DFT results

formula, case, method, remark, result
the gas-phase dissociative electron attachment e⁻ + BMe2(NHtBu) → BMe(NHtBu) + CH3⁻, -, PBE0-D3(BJ)//ωB97X-D3(BJ), not checked against measurements, thermodynamic threshold energy at 0 K 4.22 eV
clean Si-Co-Si trilayer-terminated CoSi2(111), "C atom (in CH3Al; bonded to 3 H and Al) of reacted AlMe3 (split into CH3Al (on Co and Si) and 2 × CH3 (on Si)), surface coverage 0.91 nm⁻²", RPBE ΔSCF on r2SCAN+rVV10 geometries, not checked against measurements; other products may be lower, "C 1s XPS chemical shift vs. gas-phase Al(CH3)3 (its C bonded to 3 H and Al), corrected by adding the work function of the surface without the adsorbate -1.20 eV"
Cl + V system (two neutral atoms in free space), best candidate found for the electronic ground state, scalar-relativistic r2SCAN, -, HOMO eigenvalue at an interatomic distance of 0.5 Å -5.60 eV; HOMO eigenvalue at an interatomic distance of 0.6 Å -5.72 eV; HOMO eigenvalue at an interatomic distance of 0.7 Å -5.77 eV; HOMO eigenvalue at an interatomic distance of 0.8 Å -5.25 eV; HOMO eigenvalue at an interatomic distance of 0.9 Å -4.52 eV; HOMO eigenvalue at an interatomic distance of 1 Å -4.25 eV
the gas-phase dissociative ionization e⁻ + C5F10O → i-C3F7⁺ + CF3CO + 2 e⁻, parent molecule: perfluoro(3-methyl-2-butanone), B2GP-PLYP-D3(BJ)//ωB97X-D3(BJ), this method's mean absolute error is over its lab check's limit, thermodynamic threshold energy at 0 K 13.23 eV
"adsorbed C atoms on the Si-terminated RhSi(011) facet, MnP prototype, axis order b < a < c", simulation cell of 1.58 nm² in the surface plane, RPBE//rev-vdW-DF2, not checked against measurements; the surface itself rearranges, "mean formation energy per adsorbate at 10.1 per nm², against CH4(g) and H2(g) 3.27 eV"
β-SiC, "La_Si, [defect] = 1×10²⁰ cm⁻³, q = -1, ignoring scattering from mobile carriers", HSE06 (partly with r2SCAN force constants) + T-matrix and Boltzmann transport, "the same calculation in r2SCAN missed its lab check on dopants that give free carriers; from a small supercell, whose images affect the defect strongly", average phonon-defect scattering rate at 2 THz due to the mass difference only 1.4 ns⁻¹; average phonon-defect scattering rate at 3 THz due to the mass difference only 13 ns⁻¹; average phonon-defect scattering rate at 4 THz due to the mass difference only 120 ns⁻¹; average phonon-defect scattering rate at 6 THz due to the mass difference only 240 ns⁻¹; average phonon-defect scattering rate at 8 THz due to the mass difference only 75 ns⁻¹; average phonon-defect scattering rate at 12 THz due to the mass difference only 61 ns⁻¹
amorphous oxide with a metal composition of In:Ga:Zn = 5:1:6, "O atom (bonded to 3 In and 1 Zn; 3.64 Å from the defect) at interstitial H (charge +1; as a hydroxyl; nearest metals Zn at 2.4 Å, Zn at 2.6 Å, In at 2.7 Å, In at 2.9 Å and Zn at 3.0 Å)", HSE06 on r2SCAN geometries, such values missed their lab check; a learned potential made the glass, ¹⁷O quadrupolar coupling constant C_Q -2.14 MHz
amorphous InGaZnO4 of low density (5.53 g/cm³), "O atom (neighbours Ga at 1.87 Å (which has 3 O), Ga at 1.89 Å (4 O), In at 2.06 Å (6 O); 2.97 Å from the defect) at an O vacancy (charge +1; the missing O was bonded to 3 In and 1 Ga; nearest metals Ga at 1.8 Å, In at 2.3 Å, In at 2.5 Å, In at 2.7 Å and Ga at 3.3 Å)", LAK on r2SCAN geometries, a learned potential made the glass; this form is never the stable one in HSE06, s-orbital spin population in the atom's PAW sphere 0.004 electrons; p-projected spin density integrated over the atomic PAW sphere 0.053 electrons